Computed values

| compound | case | theory | remark | result |
|---|---|---|---|---|
| bare wurtzite ZnO(10-10) | ordered monolayer of the carboxylic acid C11H5F17O2 (R-COOH → RCOO* + H*, R = 1H,1H,2H,2H-perfluorodecyl, H* on a surface anion), 1.99 molecules per nm², 1 per cell | optB88-vdW on rev-vdW-DF2 geometries | this kind of calculation missed its lab check; such changes were mostly too negative | work function change upon coating (vacuum level shift, no band bending) -0.35 eV |
| bare Au(111) | ordered monolayer of the carboxylic acid C11H5F17O2 (R-COOH → RCOO* + ½ H2, R = 1H,1H,2H,2H-perfluorodecyl), 2.75 molecules per nm², 1 per cell | rev-vdW-DF2 | this kind of calculation missed its lab check; such changes were mostly too negative; without the herringbone reconstruction | work function change upon coating 0.20 eV |
| adsorbate-free rutile-type SnO2(110) | ordered monolayer of the phosphonic acid C6H6F9O3P (R-PO(OH)2 → RPO3H* + H*, R = 1H,1H,2H,2H-perfluorohexyl, H* on a surface anion), molecular coverage 3.11 nm⁻², 2 per periodic cell | rev-vdW-DF2 | this kind of calculation missed its lab check; sensitive to the slab's thickness; such changes were mostly too negative; a proton has passed between the heads, so the equation gives their average form | work function change upon coating (vacuum level shift, no band bending) 0.12 eV |
| bare Rh(111) | ordered monolayer of the phosphonic acid C6H6F9O3P (R-PO(OH)2 → RPO3H* + ½ H2, R = 1H,1H,2H,2H-perfluorohexyl), 3.22 molecules per nm², 2 per cell | optB88-vdW on rev-vdW-DF2 geometries | this kind of calculation missed its lab check; such changes were mostly too negative; noisy by about 0.05 eV | work function change upon coating 0.05 eV |
| bare WC(0001), ending in W | ordered monolayer of the phosphonic acid C4H11O3P (R-PO(OH)2 → RPO3H* + ½ H2, R = butyl), molecular coverage 3.9 nm⁻², 2 per periodic cell | r2SCAN+rVV10 on rev-vdW-DF2 geometries | this kind of calculation missed its lab check; such changes were mostly too negative | work function change upon coating -2.90 eV |
| bare (111)-oriented aluminum surface | ordered monolayer of the alcohol C18H38O (R-OH → RO* + ½ H2, R = octadecyl), molecular coverage 4.15 nm⁻², 2 per periodic cell | BEEF-vdW on rev-vdW-DF2 geometries | this kind of calculation missed its lab check; such changes were mostly too negative; a thicker slab binds a little more weakly | work function change upon coating -0.74 eV |
| adsorbate-free rutile-type TiO2(110) | ordered monolayer of the alcohol C8H18O (R-OH → RO* + H*, R = octyl, H* on a surface anion), molecular coverage 2.61 nm⁻², 1 per periodic cell | rev-vdW-DF2 | this kind of calculation missed its lab check; sensitive to the slab's thickness; such changes were mostly too negative | work function change upon coating (vacuum level shift, no band bending) -1.35 eV |
| bare (111)-oriented silver surface | ordered monolayer of the phosphonic acid C8H19O3P (R-PO(OH)2 → RPO3* + H2, R = octyl), molecular coverage 4.63 nm⁻², 1 per periodic cell | BEEF-vdW on rev-vdW-DF2 geometries | this kind of calculation missed its lab check; such changes were mostly too negative | work function change upon coating 0.77 eV |
| bare AlN(10-10) | ordered monolayer of the carboxylic acid C3H6O2 (R-COOH → RCOO* + H*, R = ethyl, H* on a surface anion), 4.32 molecules per nm², 2 per cell | optB88-vdW on rev-vdW-DF2 geometries | this kind of calculation missed its lab check; such changes were mostly too negative | work function change upon coating (vacuum level shift, no band bending) -0.89 eV |
| bare Ni(111) | ordered monolayer of the phosphonic acid C11H23O3P (R-PO(OH)2 → RPO3H* + ½ H2, R = undec-10-enyl), 3.21 molecules per nm², 1 per cell | rev-vdW-DF2 | this kind of calculation missed its lab check; such changes were mostly too negative | work function change upon coating -0.80 eV |
| bare NiAl(110) surface | ordered monolayer of the thiol C11H24OS (R-SH → RS* + ½ H2, R = 11-hydroxyundecyl), molecular coverage 3.46 nm⁻², 2 per periodic cell | r2SCAN+rVV10 on rev-vdW-DF2 geometries | this kind of calculation missed its lab check; such changes were mostly too negative | work function change upon coating -1.62 eV |
| bare RuAl(110) surface | ordered monolayer of the phosphonic acid C11H26NO3P (R-PO(OH)2 → RPO3H* + ½ H2, R = 11-aminoundecyl), molecular coverage 3.99 nm⁻², 1 per periodic cell | optB88-vdW on rev-vdW-DF2 geometries | this kind of calculation missed its lab check; r2SCAN+rVV10's magnetism here may be an artefact; such changes were mostly too negative; noisy by about 0.05 eV | work function change upon coating -2.00 eV |
| pristine α-Al2O3(1-102) | ordered monolayer of the carboxylic acid C13H26O2 (R-COOH → RCOO* + H*, R = dodecyl, H* on a surface anion), molecular coverage 2.74 nm⁻², 2 per periodic cell | BEEF-vdW on rev-vdW-DF2 geometries | this kind of calculation missed its lab check; such changes were mostly too negative | work function change upon coating (vacuum level shift, no band bending) -0.97 eV |
| bare monoclinic HfO2(001) | ordered monolayer of the thiol C7H8S (R-SH → RS* + H*, R = benzyl, H* on a surface anion), 2.53 molecules per nm², 2 per cell | optB88-vdW on rev-vdW-DF2 geometries | this kind of calculation missed its lab check; such changes were mostly too negative; the surface may rebuild to a lower form; includes a rearrangement of the surface | work function change upon coating (vacuum level shift, no band bending) -0.60 eV |
| bare (111)-oriented iridium surface | ordered monolayer of the amine C8H19N (R-NH2 → RNH2*, R = octyl), molecular coverage 4.49 nm⁻², 2 per periodic cell | BEEF-vdW on rev-vdW-DF2 geometries | this kind of calculation missed its lab check; such changes were mostly too negative | work function change upon coating -3.32 eV |
| bare monoclinic ZrO2(001) | ordered monolayer of the alcohol C12H26O (R-OH → RO* + H*, R = dodecyl, H* on a surface anion), 3.73 molecules per nm², 1 per cell | rev-vdW-DF2 | this kind of calculation missed its lab check; such changes were mostly too negative; the surface may rebuild to a lower form | work function change upon coating (vacuum level shift, no band bending) -1.18 eV |
| bare (110)-oriented tantalum surface | ordered monolayer of the amine C6H7N (R-NH2 → RNH2*, R = phenyl), molecular coverage 4.35 nm⁻², 2 per periodic cell | r2SCAN+rVV10 on rev-vdW-DF2 geometries | this kind of calculation missed its lab check; such changes were mostly too negative; not every molecule is bonded to the surface; a ring has leant over, and binds through its carbons | work function change upon coating -1.91 eV |
| bare (110)-oriented niobium surface | ordered monolayer of the phosphonic acid C4H11O3P (R-PO(OH)2 → RPO3H* + ½ H2, R = butyl), molecular coverage 3.72 nm⁻², 2 per periodic cell | rev-vdW-DF2 | this kind of calculation missed its lab check; such changes were mostly too negative | work function change upon coating -2.06 eV |
| 4H-SiC(0001), with one OH on each top Si atom | ordered monolayer of the aminosilane C16H37NSi (O-H* + R-SiMe2(NMe2) → O-SiMe2R* + HNMe2, R = dodecyl), 2.44 molecules per nm², 1 per cell | optB88-vdW on rev-vdW-DF2 geometries | this kind of calculation missed its lab check; on the hexagonally stacked one of this polytype's two terraces; such changes were mostly too negative; the uncoated slab has two close forms, which differ in work function | work function change upon coating (vacuum level shift, no band bending) -0.19 eV |
| bare RuO2(110) surface | ordered monolayer of the carboxylic acid C13H26O2 (R-COOH → RCOO* + H*, R = dodecyl, H* on a surface anion), molecular coverage 5.1 nm⁻², 2 per periodic cell | BEEF-vdW on rev-vdW-DF2 geometries | this kind of calculation missed its lab check; r2SCAN+rVV10's magnetism here may be an artefact; such changes were mostly too negative; not every molecule is bonded to the surface; protons moved, so the layer isn't quite the equation's product; without spin, though the layer may be magnetic | work function change upon coating -1.20 eV |
| bare (100)-oriented copper surface | ordered monolayer of the carboxylic acid C13H23F3O2 (R-COOH → RCOO* + ½ H2, R = 12,12,12-trifluorododecyl), molecular coverage 4.51 nm⁻², 2 per periodic cell | r2SCAN+rVV10 on rev-vdW-DF2 geometries | this kind of calculation missed its lab check; such changes were mostly too negative | work function change upon coating 0.55 eV |
| bare GaN(10-10) | ordered monolayer of the sulfonic acid C8H18O3S (R-SO3H → RSO3* + H*, R = octyl, H* on a surface anion), 3.04 molecules per nm², 1 per cell | BEEF-vdW on rev-vdW-DF2 geometries | this kind of calculation missed its lab check; such changes were mostly too negative | work function change upon coating (vacuum level shift, no band bending) -0.32 eV |
| bare ZrN(100) surface | ordered monolayer of the carboxylic acid C19H38O2 (R-COOH → RCOO* + ½ H2, R = octadecyl), molecular coverage 3.18 nm⁻², 1 per periodic cell | optB88-vdW on rev-vdW-DF2 geometries | this kind of calculation missed its lab check; such changes were mostly too negative; noisy by about 0.05 eV | work function change upon coating 0.22 eV |
| bare TiN(100) | ordered monolayer of the phosphonic acid C12H24F3O3P (R-PO(OH)2 → RPO3H* + ½ H2, R = 12,12,12-trifluorododecyl), 4.48 molecules per nm², 2 per cell | r2SCAN+rVV10 on rev-vdW-DF2 geometries | this kind of calculation missed its lab check; such changes were mostly too negative | work function change upon coating 2.46 eV |
| bare tetragonal SrTiO3(001), SrO-ended | ordered monolayer of the carboxylic acid C11H5F17O2 (R-COOH → RCOO* + H*, R = 1H,1H,2H,2H-perfluorodecyl, H* on a surface anion), molecular coverage 3.3 nm⁻², 1 per periodic cell | optB88-vdW on rev-vdW-DF2 geometries | this kind of calculation missed its lab check; such changes were mostly too negative | work function change upon coating (vacuum level shift, no band bending) 3.29 eV |
| (0001) face of beta-Si3N4 covered with 6.0 OH and 6.0 NH per nm² | ordered monolayer of the silanetriol C12H25F3O3Si (O-H* + R-Si(OH)3 → O-Si(OH)2R* + H2O, R = 12,12,12-trifluorododecyl), molecular coverage 2 nm⁻², 1 per periodic cell | r2SCAN+rVV10 on rev-vdW-DF2 geometries | this kind of calculation missed its lab check; such changes were mostly too negative; the silanes aren't cross-linked | work function change upon coating (vacuum level shift, no band bending) -0.27 eV |
| bare TiC(100) surface | ordered monolayer of the amine C8H19N (R-NH2 → RNH2*, R = octyl), molecular coverage 5.36 nm⁻², 1 per periodic cell | BEEF-vdW on rev-vdW-DF2 geometries | this kind of calculation missed its lab check; such changes were mostly too negative | work function change upon coating -2.54 eV |
| bare (0001)-oriented rhenium surface | ordered monolayer of the carboxylic acid C11H5F17O2 (R-COOH → RCOO* + ½ H2, R = 1H,1H,2H,2H-perfluorodecyl), molecular coverage 3.81 nm⁻², 1 per periodic cell | BEEF-vdW on rev-vdW-DF2 geometries | this kind of calculation missed its lab check; such changes were mostly too negative | work function change upon coating 0.44 eV |
| adsorbate-free rutile-type GeO2(110) | ordered monolayer of the thiol C18H38S (R-SH → RS* + H*, R = octadecyl, H* on a surface anion), molecular coverage 4.2 nm⁻², 3 per periodic cell | BEEF-vdW on rev-vdW-DF2 geometries | this kind of calculation missed its lab check; sensitive to the slab's thickness; such changes were mostly too negative; not every molecule is bonded to the surface; protons moved, so the layer isn't quite the equation's product | work function change upon coating (vacuum level shift, no band bending) -1.49 eV |
| α-quartz SiO2(10-10) with 7.6 vicinal silanols per nm² | ordered monolayer of the aminosilane C10H17NSi (O-H* + R-SiMe2(NMe2) → O-SiMe2R* + HNMe2, R = phenyl), molecular coverage 2.55 nm⁻², 2 per periodic cell | r2SCAN+rVV10 on rev-vdW-DF2 geometries | this kind of calculation missed its lab check; such changes were mostly too negative | work function change upon coating (vacuum level shift, no band bending) -1.14 eV |
| bare (111)-oriented platinum surface | ordered monolayer of the alcohol C8H18O (R-OH → RO* + ½ H2, R = octyl), molecular coverage 3.75 nm⁻², 1 per periodic cell | optB88-vdW on rev-vdW-DF2 geometries | this kind of calculation missed its lab check; such changes were mostly too negative; noisy by about 0.05 eV | work function change upon coating -1.05 eV |
| bare MgO(100) | ordered monolayer of the sulfonic acid C10H5F17O3S (R-SO3H → RSO3* + H*, R = 1H,1H,2H,2H-perfluorodecyl, H* on a surface anion), 2.84 molecules per nm², 1 per cell | rev-vdW-DF2 | this kind of calculation missed its lab check; such changes were mostly too negative | work function change upon coating (vacuum level shift, no band bending) 1.83 eV |